First-principles data

## hydroxylated monoclinic HfO2(-111), with 2.3 terminal OH, 2.3 bridging OH and 2.3 H2O per nm², Si atom (bonded to 3 C and Cl) of intact adsorbed SiMe3Cl, coverage 0.76 per nm²
PBEsol ΔSCF on r2SCAN+rVV10 geometries results
remark: not checked against measurements
core-level Si 2p3/2 binding-energy shift (relative to Si bonded to 3 C and Cl in gaseous SiMe3Cl): -0.43 eV